Calculated properties

Nb2TiMo2 [I4/mmm] / DFT-PBEsol / intrinsic resistivity at 300 K 26.3 μΩ cm